Formula; Symmetry; System; Functional; Remark; Result
YHfP₂(112̄0) slab; R3̄m, #166; slab thickness = 3.8 Å; WC; doubtful: it includes the strain energy of another functional's geometry; surface energy 1.5 J/m2
Co2Pt3Ni; P4/mmm; Fe substituting for Co (site 1 of 3), 25% Fe; vdW-DF-cx; -; "density of electronic states g(E) within roughly 0.4 eV on either side of the Fermi level 1.253 states/eV per atom; spin polarization near the Fermi level -37.00 %; net magnetic moment of the simulation cell (spin only) 11.63 μ_B; max. atomic spin moment ms 2.845 μ_B"
Ni₃In; P6₃/mmc, #194; point defect Cu(Ni), 1 in every 18 substituted; DFT (PBEsol); doubtful; net magnetic moment of the simulation cell (spin only) 1.645 μ_B
scheelite-type ZrGeO₄; -; point defect Re(Ge), 1 in every 8 substituted; DFT (PBEsol); -; net magnetic moment of the simulation cell (spin only) 1 μ_B
Au₃In₄; C2/m, #12; point defect Auᵢ×, 28-atom supercell; r2SCAN meta-GGA; -; maximum atomic displacement in the host lattice 0.269 angstrom
Mg₃Cd₂Zn₃O₈; Pm, #6; point defect V(Cd)× (site 2 of 2), 32-atom supercell; r2SCAN meta-GGA; -; "average outward relaxation of the first-neighbor shell around the defect 0.134 angstrom; maximum atomic displacement in the host lattice 0.180 angstrom"
Rb2NaMnH6; P-3m1; (11-20) surface, 11.9 Å film; HSE06 hybrid DFT; -; E_vac − E_CBM 1.5 eV
AgBS2; C2/c; -; DFT (PBEsol); -; "vt (polycrystal) 2.029 km s⁻¹; θD from the mean sound velocity 251.6 K"
RhSn₂; Fm3̄m, #225; point defect Bi(Sn), 1 in every 16 substituted; AM05; doubtful; substitution energy 0.5 eV
SrScPt₂Ga₂(112̄0) slab; P3̄m1, #164; slab thickness = 8.8 Å; HSE06 hybrid DFT; -; computed energy gap 0.0 eV
La₂Ni₃IrSn₄; C222, #21; point defect Al(Sn) (site 2 of 3), 1 in every 12 substituted; HSE06 hybrid DFT; -; substitution energy 0.0 eV
In₄Ga₂PAs₅; Pm, #6; -; HSE06 hybrid DFT; -; "computed width of the largest electronic gap close to EF 0.719 eV; computed highest occupied to lowest unoccupied eigenvalue gap 0.719 eV"